TiC in Fm-3m, I_i migration, resting state: I_C + kicked-out C
functional: RPBE + harmonic transition-state theory on rescaled r2SCAN geometries and vibrations
remark: not checked against measurements; the small cell strains the interstitial, raising its energy; the small cell strains the saddle, raising its energy; a lower path may have been missed; most of the impurity would be trapped at vacancies, so a measured diffusivity would be lower
base-10 logarithm of the diffusivity D (m²/s) at 100 °C: -73.2
base-10 logarithm of the diffusivity D (m²/s) at 400 °C: -43.4
base-10 logarithm of the diffusivity D (m²/s) at 800 °C: -29.5
diffusion activation energy Q (from the slope of the Arrhenius plot at 400 °C): 4.96 eV
log₁₀[D₀/(m² s⁻¹)] at 400 °C: -6.3